Task: estimate the rev-vdW-DF2 result for WF$_{3}$* on W(110) (remark: this method missed its lab check).
Answer: binding energy to the surface (negative if bound) -5.45 eV and formation energy E$_{f}$ with respect to solid tungsten and gaseous HF and H$_{2}$ -3.10 eV

Task: estimate the rev-vdW-DF2//r²SCAN+rVV10 result for Si$_{2}$H$_{6}$ adsorption complex on hydroxylated wz-ZnO(10-10) (3.0 terminal OH/nm², 3.0 bridging OH/nm², 3.0 H$_{2}$O/nm²) (adsorbed without dissociation, 0.75/nm²) (remark: not checked against measurements).
Answer: ΔE$_{ads}$ (negative means binding) -0.37 eV